PET-OMat-S (machine-learned potential) run on orthorhombic PtTi3 (space group Cmcm, No. 63), on the lattice of Hf3Pt finished: bulk modulus = 51 GPa